Simulation summary

r2SCAN run on δ-hafnium mononitride (100), slab: large finished: meta-GGA (r2SCAN) adsorption energy for *O = -1.655 eV